According to harmonic transition-state theory on r2SCAN+rVV10//rev-vdW-DF2, the reaction RuO4* → RuO3* + O* on Al-terminated RuAl(100) precovered with 6.5 CH3 per nm² (1.07 nm² cell) (remark: the same calculation in rev-vdW-DF2 missed its lab check on clean surfaces' barriers; the surface itself rearranges; the layer rearranges into a higher form than its reference, and a lower one may exist; the barrier may be too high, as the path starts above the reactants' lowest state; the saddle has no imaginary mode on a rigid slab; may be too fast, as any rise to the separated fragments isn't counted) has a log10 of the forward rate constant in s⁻¹ at 200 °C of -0.5, a log10 of the forward rate constant in s⁻¹ at 300 °C of 1.9 and a log10 of the forward rate constant in s⁻¹ at 400 °C of 3.5. At the ωB97M-V//ωB97X-D3(BJ) level, the reaction SnF$_{2}$(NH$_{2}$)$_{2}$(g) + e⁻ → SnF(NH$_{2}$)$_{2}$⁺(g) + F(g) + 2e⁻ (remark: not checked against measurements) shows a thermodynamic energy threshold E$_{thr}$ at 0 K of 12.44 eV. According to rev-vdW-DF2, the reaction Ta(NH)Br2* → Ta(HBr)NBr* on N-terminated ε-TaN(10-11) (remark: this method missed its lab check; only an estimate, as no saddle converged) has an activation energy (E$_{a}$) relative to the adsorbed reactant state of 2.48 eV. According to r2SCAN + Boltzmann transport, Ru$_{2}$B$_{3}$ (space group P6$_{3}$/mmc) (remark: this method missed its lab check) has a phonon-limited electrical resistivity along a at 373 K of 5.86 uOhm cm, a phonon-limited electrical resistivity along c at 373 K of 11.6 uOhm cm and a direction-averaged phonon-limited resistivity at 373 K of 7.02 uOhm cm. According to transition-state theory on optB88-vdW//r2SCAN+rVV10, RuO4 adsorbed on a full inhibitor layer of HCOOH (bound by HCOOH + OH* → CHO2* + H2O; 4.1 per nm²), less one molecule per cell, on amorphous SiO2 with 4.1 OH per nm² (1.45 nm² cell) (remark: not checked against measurements; one patch of a glass that a learned potential made; the slab has a lower form; with estimated vibrations) has an activation energy for molecular desorption from the Arrhenius equation at 250 °C of 0.64 eV, a log10 of the molecular desorption rate constant in s⁻¹ at 150 °C of 7.8, a log10 of the molecular desorption rate constant in s⁻¹ at 250 °C of 9.3 and a log10 of the molecular desorption rate constant in s⁻¹ at 350 °C of 10.2. At the detailed balance with unit sticking on rev-vdW-DF2 level, Si$_{2}$H$_{6}$ adsorbed on the (131) surface of C54-phase TiSi$_{2}$ with mixed Si/Ti termination (lattice parameters a < b < c) (remark: this method missed its lab check on binding energies) shows a lg(k$_{des}$/s⁻¹) at T = 200 °C of -1.3, a lg(k$_{des}$/s⁻¹) at T = 300 °C of 1.8 and a lg(k$_{des}$/s⁻¹) at T = 400 °C of 4.0. At the PBEsol ΔSCF on r2SCAN+rVV10 geometries level, an O atom (bonded to H and C, and to Al of the surface; donating an H bond to O) of intact adsorbed acetylacetone (enol) on bare α-Al2O3(0001) (coverage 0.73 per nm²) (remark: not checked against measurements; at best metastable, as a reacted form is lower) shows a core-level O 1s binding-energy shift (relative to O bonded to H and C in gaseous Hacac) of 1.44 eV. According to HSE06 hybrid DFT, $\mathrm{As_{i}}$ diffusion in rocksalt MgO (path: the lowest for long-range travel, charge -1) (remark: not checked against measurements) has a diffusion barrier of 1.01 eV, a volume of migration, defined as +∂E$_{m}$/∂p of 3.7 Å3, a dE_m/dε for in-plane biaxial strain, (001) plane (ε > 0 in tension, min. over orientations) of -159 meV/%, a highest slope of migration energy vs. tensile biaxial strain in the (001) plane among hop orientations of 1 meV/%, a lowest (signed) strain coefficient of the migration energy among orientations, under uniaxial tension along [110] of -162 meV/% and a max. dE_m/dε over orientations (uniaxial stress ∥ [110], tensile ε > 0) of 10 meV/%. At the transition-state theory on r2SCAN+rVV10 level, one Ar atom in Si$_{36}$O$_{75}$H$_{6}$ model of amorphous SiO$_{2}$ with a 1:6 OH-to-Si ratio (bottleneck in one glass cell, ring composition 10 Si + 10 O, center-to-nearest-atom distance 0.64 Å in the unperturbed host, shortest contact r(Ar···H) = 2.32 Å) (remark: not checked against measurements; the glass is a bond-switching model; uncertain by an order of magnitude or more; a real film may be far more permeable) shows a decadic logarithm of the gas permeability coefficient in mol·m⁻¹·s⁻¹·Pa⁻¹ for that cell at infinite dilution and 25 °C of -44.6, a decadic logarithm of the gas permeability coefficient in mol·m⁻¹·s⁻¹·Pa⁻¹ for that cell at infinite dilution and 200 °C of -33.3 and a decadic logarithm of the gas permeability coefficient in mol·m⁻¹·s⁻¹·Pa⁻¹ for that cell at infinite dilution and 400 °C of -27.6. At the r2SCAN+rVV10 level, antipolar orthorhombic (Pbca) ZrO2 (clamped to the polar phase's (111) plane at +1% biaxial strain, in its own lowest orientation) (remark: not checked against measurements) shows a minimum pseudocubic lattice parameter of 5.064 angstrom, an intermediate-length cell edge in the pseudocubic setting of 5.103 angstrom and a pseudocubic long-axis length of 5.286 angstrom. According to r2SCAN meta-GGA, a Ga atom (bonded to 4 O; 3.58 Å from the defect) at interstitial H (charge -1; as H on metal; nearest metals In at 1.9 Å, Zn at 1.9 Å, Zn at 2.5 Å, In at 3.2 Å and In at 3.3 Å) in a-InGaZnO$_{4}$ cooled at a rate of 3 × 10¹² K/s (remark: not checked against measurements; a learned potential made the glass; usually not the lowest form at this charge; includes a lasting rearrangement of the glass; without the cell's charged background, about 0.2 eV higher per unit of positive charge; with the core hole its sign may differ) has a ΔE$_{B}$(Ga 1s, initial state) with respect to the pristine-film Ga average of -0.35 eV and an initial-state ΔBE(Ga 1s) vs. the same atom without the defect of 0.05 eV. At the ωB97M-V//ωB97X-D3(BJ) level, the gas-phase dissociation Al(CH2tBu)Cl2 → Al(CH2tBu)Cl + Cl (remark: not checked against measurements) shows a ΔE$_{diss}$(0 K) of 5.18 eV.